Calculations on a Si substitutional on P in zinc-blende gallium monophosphide (space group F-43m, cubic) (charge 0, spin 1/2, about Cs symmetry, nucleus: Ga with 3 P at 2.35 to 2.39 Å and 1 Si at 2.37 Å, 2.37 Å from the atom with the most spin, mean of 2 alike) with DD-PBE0 on HSE06 geometries (remark: probably depends on the cell's size; sensitive to the k-mesh; the isotropic part lacks core polarization) yield an isotropic ⁶⁹Ga hyperfine coupling a of -14.4 MHz and an axial ⁶⁹Ga hyperfine coupling b (A∥ = a + 2b) of 5.60 MHz.
Calculations on a W substitutional on Hf paired with a Hf vacancy defect in ordered Hf0.5Zr0.5O2 (space group Pc, monoclinic) (polar orthorhombic phase, Hf and Zr in alternate (001) planes, charge -1, spin 1/2, about C1 symmetry, nucleus: Zr with 7 O at 2.03 to 2.30 Å, 4.17 Å from the atom with the most spin) with r2SCAN on HSE06 geometries (remark: this charge is never the stable one) yield a quadrupole coupling eQVzz/h of ⁹¹Zr of 22.3 MHz and a net spin on the atom (in its Voronoi cell) of 0.007 electrons.
Calculations on the reaction SiH2I2* → SiH2I* + I* on Si-terminated NiSi2(111) precovered with 5.2 CH2CHCH2 per nm² (1.15 nm² cell) with optB88-vdW//rev-vdW-DF2 (remark: not checked against measurements; the surface itself rearranges; the layer has a lower arrangement that the search missed; the search may have missed a lower arrangement of the layer) yield a reaction energy (each species adsorbed separately) of -0.03 eV.
Calculations on an Y substitutional on Hf paired with an O vacancy defect in monoclinic hafnium(IV) oxide (at the O site with 3 Hf neighbors (average distance 2.08 Å), spin moment 1 μB in the 0 charge state and 0 μB in the -1 charge state) with r2SCAN (remark: such barriers missed their lab check, and real ones can be far lower) yield a classical capture barrier from the configuration-coordinate curves (electron capture at charge 0) of 0.00 eV and a Marcus capture barrier (electron capture at charge 0) of 0.00 eV.
With RPBE//rev-vdW-DF2, we obtain for dissociation of adsorbed cyclo[CH2CH2CH2CH2CHCH] into cyclo[CH2CH2CH2CHCHCH]* and H* on Ir(100) (remark: not checked against measurements) a reaction energy (each species adsorbed separately) of -0.39 eV.
With ωB97M-V/SMD//B3LYP-D4, we obtain for the aqueous cleavage of the Si-N bond of Si(CH3)2(NH2)-NHSiH3 (a cluster model of SiCN) by HF with H3PO4 (3 further explicit waters, etchant at 1 mol/L, its parts already together, associative path) (remark: this method missed its lab check; ωB97M-V's Si-N barriers are far below those from measured etch rates) a Gibbs energy barrier at 25 °C (largest rise from the reactants or any minimum reached first) of 29.2 kJ/mol and a log10 of the Eyring rate per bond in s⁻¹ (25 °C, 1 mol/L of preassociated etchant) of 7.7.
With r2SCAN, we obtain for an O atom (bonded to 3 In; 3.04 Å from the defect) at an O vacancy with one H 4.0 Å away (charge -1; as H on metal; the missing O was bonded to 4 In; the metals nearest to the vacant site are In at 1.7 Å, In at 1.9 Å, In at 2.0 Å, Zn at 3.7 Å and Ga at 3.8 Å) in amorphous In-Ga-Zn-O (In:Ga:Zn = 4:1:1) (remark: such values missed their lab check; a learned potential made the glass; metals trap two of the electrons, and in HSE06 such forms are almost never as stable as charge +1) a quadrupole coupling C_Q of ¹⁷O of 5.64 MHz and a field-gradient asymmetry η of 0.23.
With ωB97X-D3(BJ), we obtain for the SiCl3 + HBr abstraction channel of the gas-phase Br + SiHCl3 reaction a Si-H distance (reacting bond in the first reactant) of 1.47 Å, a Si-H Mayer bond order (reacting bond in the first reactant) of 0.94 and a Hirshfeld charge on the Si in the first reactant of 0.35 e.
With r2SCAN, we obtain for a single N atom inserted into amorphous Ru72B28 (one amorphous cell, energetically most favourable site, Ru 1.95 Å, Ru 1.97 Å, Ru 1.98 Å, Ru 1.98 Å, Ru 2.49 Å nearby) (remark: a learned potential made the glass) a vibrational frequency of N in the fixed host (lowest of three modes) of 489 cm⁻¹, a vibrational frequency of N in the fixed host (middle of three modes) of 547 cm⁻¹ and a vibrational frequency of N in the fixed host (highest of three modes) of 701 cm⁻¹.
With harmonic transition-state theory on RPBE//rev-vdW-DF2, we obtain for the reaction MoO2F2* → MoO2F* + F* on Mo(110) precovered with 10.7 Si per nm² (1.12 nm² cell) (remark: no saddle, as the path falls straight to the products; may be too fast, as any rise to the separated fragments isn't counted) a log10 of the reaction probability per collision from the gas (300 °C) of 0.0.
Calculations on Si3Ge (space group P-4m2) in which Bi replaces 1.04% of the Si atoms (3.8×10²⁰ cm⁻³) (ordered alloy host, neutral dopants in a periodic supercell, site with 2 Si and 2 Ge neighbors, lattice fixed at undoped r2SCAN values, C2v site) with r2SCAN (remark: not checked against measurements; another form is close in energy, and other methods may prefer it) yield a mean nearest-neighbor distance of Bi of 2.646 Å, a shortest nearest-neighbor distance of Bi of 2.626 Å, a longest nearest-neighbor distance of Bi of 2.666 Å, a displacement of Bi from the lattice site of 0.01 Å and a mean nearest-neighbor distance of the replaced atom in the undoped host of 2.379 Å.
With HSE06 on r2SCAN geometries, we obtain for an O atom (bonded to 3 Ga; 2.93 Å from the defect) at an O vacancy (charge 0; the missing O was bonded to 3 Ga; nearest metals Ga at 1.4 Å, Ga at 1.8 Å, Ga at 2.2 Å, Ga at 3.4 Å and Ga at 3.4 Å) in non-crystalline In-Ga oxide of metal composition In:Ga = 1:5 (remark: such values missed their lab check; a learned potential made the glass) a quadrupole coupling C_Q of ¹⁷O of 5.55 MHz.
Calculations on the reaction Rh(CH2CHCHCH2)(Cp)* → Rh(cyclo[CCHCHCHCH])(CH2CHCHCH2)* + H* on Rh(211) precovered with 1.7 (Cp) per nm² (1.78 nm² cell) with harmonic transition-state theory on RPBE//rev-vdW-DF2 (remark: the layer rearranges into a higher form than its reference, and a lower one may exist; the search may have missed a lower arrangement of the layer; may be too fast, as any rise to the separated fragments isn't counted) yield a log10 of the reaction probability per collision from the gas (300 °C, if the layer doesn't block it) of -13.5.
With LAK on r2SCAN geometries, we obtain for an O atom (bonded to 1 In and 2 Ga at 1.80 to 2.20 Å) in amorphous In-Ga oxide (In:Ga = 1:2) (defect-free, quenched sample 4) (remark: such values missed their lab check; a learned potential made the glass) a quadrupole coupling C_Q of ¹⁷O of 4.55 MHz.
With ωB97M-V with measured sublimation enthalpies and rev-vdW-DF2's formation energy of the solid, we obtain for the reaction Ni(EtCp)2(g) + SiH3N(CH3)2(g) → NiSi(s) + 2 cyclo[C(CHCH3)CHCHCHCH](g) + CH3NCH2(g) + 3 H2(g) (remark: this method missed its lab check) a reaction enthalpy at 298 K of 1.82 eV.
With DD-PBE0 on HSE06 geometries, we obtain for a S substitutional on N paired with a N vacancy defect in 2H-aluminium nitride (charge +1, spin 1/2, about C1 symmetry, nucleus: Al with 3 N at 1.87 to 1.89 Å, 3.12 Å from the atom with the most spin) (remark: the isotropic part lacks core polarization) an isotropic ²⁷Al hyperfine coupling a of 157 MHz and an axial ²⁷Al hyperfine coupling b (A∥ = a + 2b) of 13.4 MHz.
Calculations on an ordered monolayer of the phosphonic acid C6H2F5O3P (R-PO(OH)2 → RPO3H* + H*, R = pentafluorophenyl, H* on a surface anion) on pristine α-Al2O3(0001) with rev-vdW-DF2 (remark: not checked against measurements; a small difference, which magnifies errors; at one density or more, protons moved, so the layer isn't quite the equation's product; at one density or more, includes a rearrangement of the surface) yield a reaction energy per added molecule (on going from 2.04 to 2.56 per nm², negative if favourable) of -5.5 eV and a reaction energy per added molecule (on going from 2.56 to 3.41 per nm², negative if favourable) of -2.1 eV.
Calculations on the reaction Hf(cyclo[CCHCHCHCH])(Cp)* → Hf(cyclo[CCHCHCHCH])* + (Cp)* on Hf/N-terminated HfN(100) with harmonic transition-state theory on rev-vdW-DF2 (remark: this method missed its lab check on barriers; DFT didn't follow the whole path) yield a log10 of the forward rate constant in s⁻¹ (200 °C) of -1.0, a log10 of the forward rate constant in s⁻¹ (300 °C) of 1.4 and a log10 of the forward rate constant in s⁻¹ (400 °C) of 3.1.
Calculations on a Ge substitutional on Zr paired with a Sc substitutional on Zr in monoclinic zirconium(IV) oxide (charge 0, spin 1/2, about C1 symmetry, nucleus: Sc with 6 O at 2.05 to 2.28 Å, part of the defect, 2.85 Å from the atom with the most spin) with DD-PBE0 on HSE06 geometries (remark: not checked against measurements; a lower, rearranged state exists) yield a quadrupole coupling eQVzz/h of ⁴⁵Sc of -31.2 MHz.
With r2SCAN, we obtain for substitutional C on Si sites at the MoSi2(110)/TiN(111) interface (tetragonal MoSi2, N-terminated TiN) (one solute atom per 0.71 nm², with TiN strained 0.9% and 0.6% to fit a 4:9 surface-cell match at 0.1° rotation) (remark: not checked against measurements; an idealized interface, with no sites tried inside the TiN; the fracture surfaces are metastable) a free-surface segregation energy from a substitutional site in bulk MoSi2 (negative if bound) (solute on the TiN fracture surface) of -1.72 eV.
Calculations on a Zn atom (bonded to 4 O; 2.81 Å from the defect) at interstitial H (charge -1; as H on metal; nearest metals Zn at 1.6 Å, In at 2.0 Å, Zn at 2.7 Å, Zn at 2.8 Å and Zn at 3.1 Å) in amorphous In-Ga-Zn-O (In:Ga:Zn = 4:2:3) with LAK on r2SCAN geometries (remark: such values missed their lab check; a learned potential made the glass; usually not the lowest form at this charge; includes a lasting rearrangement of the glass) yield a quadrupole coupling C_Q of ⁶⁷Zn of 34.1 MHz.
Calculations on the band of the C-H stretch of CH3 bonded to N (2 modes per cell) at the reacting site after the step SiMe3(NMe2) → SiMe3* + NMe2* on Cu(100) with no preadsorbed species (supercell cross-section 1.0 nm²) with rev-vdW-DF2 (remark: the product may have lower forms) yield a mean length of the stretching bonds of 1.110 Å.
Calculations on a self-supporting film (orientation (110), thickness 1.14 nm) of WSi2 (tungsten silicide) (space group I4/mmm, tetragonal) (5 atomic layers thick, top surface covered by an ordered oxygen overlayer at 5.6 atoms nm⁻², T = 300 K, current ∥ [1-1-1]) with r2SCAN (remark: not checked against measurements) yield a ballistic conductance per width (Fermi level shifted by -0.2 eV) of 6.25 G₀/nm, a ballistic conductance per width (Fermi level shifted by -0.1 eV) of 5.48 G₀/nm, a ballistic conductance per width (Fermi level shifted by +0.1 eV) of 4.50 G₀/nm and a ballistic conductance per width (Fermi level shifted by +0.2 eV) of 3.72 G₀/nm.
Calculations on fluorine substituting for oxygen in amorphous indium gallium zinc oxide (In:Ga:Zn = 2:3:1) (at an O site with original bond lengths of 1.87 and 1.93 Å (Ga–O) and 2.18 Å (In–O), EF at the CBM, relative to ½F2 and ½O2) with DD-PBE0 (remark: a learned potential made the glass; not checked against measurements; one site in one model) yield a formation energy (charge -1) of 1.18 eV.